Simulation summary

[r2SCAN] (0 1 1)-oriented orthorhombic Tm₃Pd₃Ga₈ surface (space group Immm, no. 71): γ_surf = 1.35 J m⁻²
[r2SCAN] (01-11)-oriented trigonal CrFe₂ surface (space group P-3m1, no. 164): γ_surf = 2.31 J m⁻²
[r2SCAN] Sc4Co7Ge (space group P-3m1), (10-10) surface: γ_surf = 1.92 J m⁻²
[r2SCAN] (1 1 0)-oriented tetragonal ordered In₀.₅Al₀.₅Te surface (space group I4/mcm, no. 140) (remark: may be polar): γ_surf = 0.40 J m⁻²